Calculated properties

Q: What does DFT (r2SCAN) give for the Zr2Fe3Pd(11-20) surface (space group R-3m)?
A: The surface energy γ is 2.21 J/m2.

Q: What does DFT (r2SCAN) give for NbRuB (space group Pmma)?
A: The mean atomic volume is 12.2 Å^3/atom.

As measured, RbF (Fm-3m) has a shear modulus of 12.7 GPa. As measured, RbF (NaCl structure, Fm-3m) has a Young's modulus of 33.35 GPa (polycrystal, 298 K, Voigt-Reuss-Hill average of single-crystal constants, from single-crystal elastic constants).
Q: What does r2SCAN+rVV10 give for CsCl-type RbF?
A: The shear elastic modulus is 21 GPa and the modulus of elasticity in tension is 53 GPa.

Q: What does r2SCAN+rVV10 give for the (011) surface of orthorhombic CsPbBr3 (space group Pnma) (remark: perhaps lowered by a distortion)?
A: The surface energy γ is 0.28 J/m2.

Q: What does DFT (r2SCAN) give for the Al2Cr4O9(01-12) surface (space group P321)?
A: The surface energy γ is 1.69 J/m2.

Q: What does DFT (r2SCAN) give for Ti4N5 (space group P-4m2)?
A: The B0 is 126 GPa.

Task: estimate the r2SCAN+rVV10 result for BaY4Ga5 (space group Cmcm).
Answer: B0 39 GPa

Q: What does DFT (r2SCAN) give for CrTi23O48 (space group P1) (remark: the magnetic order is undecided)?
A: The site magnetic moment (max.) is 1.60 μ_B, the μ0M is 0.03 T and the magnetic energy difference ΔE = E_other − EFM (lowest-energy other order) is 0.0 meV per magnetic atom.

Task: estimate the DFT (r2SCAN) result for the Zn3In3As4Te2(116) surface (space group P-4m2) (remark: on (116), O next to In, H to As).
Answer: H2O dissociation barrier starting from the gas-phase molecule at the r2SCAN level 0.17 eV, energy barrier for H2O dissociation from the molecularly adsorbed state (r²SCAN) 0.93 eV, energy of the H2O dissociation transition state with the r2SCAN functional 0.17 eV and r2SCAN dissociative adsorption energy of H2O (adjacent fragments) -0.21 eV

Q: What does DFT (r2SCAN) give for ErOF (space group Pnma)?
A: The shear elastic modulus is 50 GPa and the modulus of elasticity in tension is 136 GPa.

Q: What does DFT (r2SCAN) give for the (102) surface of LiCu2AsS4 (space group I-4) (remark: may be polar)?
A: The surface energy γ is 0.44 J/m2.

Task: estimate the hybrid DFT (HSE06) result for NbMo2O6 (space group P42/mnm).
Answer: calculated min. direct gap 0.88 eV

Task: estimate the DFT (r2SCAN) result for FeNi3Pt2 (space group Cmmm).
Answer: ΔEf -0.21 eV/atom

Task: estimate the DFT (r2SCAN) result for PtZr8P4Se8 (space group R-3m).
Answer: mean atomic volume 21.4 Å^3/atom

Q: What does DFT-PBEsol give for the Ta2Ir2AlSb(111) surface (space group I-42d) (remark: may be polar)?
A: The surface energy γ is 2.34 J/m2.

Task: estimate the DFT (r2SCAN) result for MgSi2B12 (space group Imma).
Answer: magnetization M 0.00 μB/atom